First-principles data

formula & symmetry & functional & compression modulus [GPa] \\
\hline
tetragonal Y-Mg-Pd compound YMg$_4$Pd$_2$ & P4$_2$/mnm & r²SCAN & 64 \\
tetragonal Pd-Cu-Zn compound Pd$_3$CuZn$_4$ & P4/mmm & r²SCAN & 153 \\
Li2Mn3I8 & R-3m & r²SCAN+rVV10 & 22 \\
Cs4MgF6 & R-3c & r²SCAN+rVV10 & 30 \\
cubic Sc-Pt compound ScPt$_7$ & Fm$\bar{3}$m & r²SCAN & 242 \\
tetragonal Sc-Nb-Al compound ScNb$_2$Al$_4$ & I4/mmm & r²SCAN & 124 \\
tetragonal LaRuSiN & P4/nmm & r²SCAN & 159 \\
orthorhombic Mg-Ni-Ga compound MgNi$_6$Ga$_6$ & Immm & r²SCAN & 147 \\
orthorhombic manganese iron cobalt germanide Mn$_2$Fe$_3$Co$_6$Ge & Immm & r²SCAN & 209 \\
tetragonal Pr$_4$SbTe$_3$ & I4/mmm & r²SCAN+rVV10 & 62 \\
Mn2Rh & I4/mmm & r²SCAN & 133 \\
rhombohedral Ba$_2$Pb(AsO$_4$)$_2$ & R$\bar{3}$m & r²SCAN & 82 \\
Pb16CrZr15O48 & P1 & r²SCAN & 85 \\
cubic nickel manganese sulfide NiMn$_2$S$_4$ & Fd$\bar{3}$m & r²SCAN & 77 \\
orthorhombic molybdenum diiodide (MoI$_2$) & Cmce & r²SCAN+rVV10 & 15 \\
cubic zirconium niobium carbide ZrNb$_3$C$_4$ & Pm$\bar{3}$m & r²SCAN & 290 \\
hexagonal nickel silicide Ni$_2$Si$_3$ & P6$_3$/mmc & LDA & 183 \\
tetragonal La-Mg-Ga compound LaMg$_6$Ga$_2$ & P4/mmm & r²SCAN & 49 \\
LiScZn17 & R3m & r²SCAN+rVV10 & 91 \\
tetragonal Ti-Pd-Zn compound TiPd$_2$Zn & I4/mmm & r²SCAN & 173 \\
tetragonal yttrium silicide YSi$_3$ & I4/mmm & GGA-PBEsol & 98 \\
Ga2AlN3 & Imm2 & GGA-PBEsol & 193 \\
monoclinic Ti$_6$BN$_3$ & P2$_1$/m & r²SCAN & 211 \\
trigonal SrGaSiH & P3m1 & r²SCAN & 56 \\
ullmannite-type PdSbS & P213 & r²SCAN & 95 \\
monoclinic Y-Mg-Co compound Y$_4$Mg$_3$Co$_2$ & P2/m & r²SCAN+rVV10 & 48 \\
tetragonal Rh-Pd compound RhPd$_2$ & I4/mmm & GGA-PBEsol & 219 \\
tetragonal calcium lanthanum antimonide CaLa$_2$Sb$_2$ & I4/mmm & r²SCAN & 49 \\
triclinic Ag$_2$HgGeTeSe$_3$ & P1 & r²SCAN & 21 \\
monoclinic silver molybdenum selenide AgMo$_7$Se$_{16}$ & Cm & r²SCAN+rVV10 & 44 \\
monoclinic TlAsO$_2$ & Cc & r²SCAN+rVV10 & 25 \\
orthorhombic Rb-Ag-Cd compound RbAg$_3$Cd$_2$ & Cmcm & r²SCAN & 40 \\